DFT results

compound	symmetry	method	remark	result
Ni12TbB6	R-3m, #166	r2SCAN meta-GGA	-	ΔEf -0.40 eV/atom
C15b Ni4MgY	-	r2SCAN meta-GGA	the magnetic order is undecided	magnetic moment 0.08 μB/atom